{"formula": "freestanding (112)-oriented tetragonal Hf0.5Zr0.5O2 (P42/nmc) thin film with a thickness of 8 cation layers", "case": "indexed on a 3.6 × 3.6 × 5.2 Å cell, Hf and Zr in alternate planes, with 1 × (O replaced by 2 Cl) on each face per 37 Å² cell", "xc": "one-shot HSE06 on r2SCAN+rVV10 orbitals and geometries", "remark": "not checked against measurements; it may have no barrier to the lower form; only metastable", "specific surface energy (mean of both faces, relative to the crystal and free HCl and H2O at 0 K) [J/m²]": 0.4, "formation energy relative to bulk monoclinic P21/c and gas-phase HCl and H2O at 0 K [meV per cation]": 245.9}